* reduced-density amorphous InGaZnO4 (ρ = 5.24 g cm⁻³), In atom (bonded to 4 O; to 5 O without the defect; 2.39 Å from the defect) at an O vacancy (charge +2; the missing O was bonded to 2 In and 2 Zn; nearest metals In at 2.4 Å, Zn at 2.4 Å, Zn at 2.5 Å, In at 2.7 Å and Ga at 3.4 Å): r2SCAN (remark: such values missed their lab check, which had only other elements; a learned potential made the glass) ¹¹⁵In quadrupolar coupling constant C_Q -253 MHz, quadrupolar asymmetry 0.63